Computed values

According to rVV10, Ge replacing P in AuPSe₄ (P-1) (substituted fraction x = 1/6) has a substitutional energy of 0.06 eV.